Calculated properties

[r²SCAN+rVV10] hydroxylated α-cristobalite SiO2(101) (4.9 OH/nm², single silanols), etch step (*O)3Si(CH3) + CF3(g) → (*O)3Si(CH2•) + CHF3(g) (CF3• taking H), 1.63 nm² slab model: C-H distance at the transition state (a bond that the reaction forms) = 1.39 Å, carbon–hydrogen separation in the transition state for the bond that breaks = 1.31 angstrom, lower bound on the imaginary frequency of the transition state = 1489 cm-1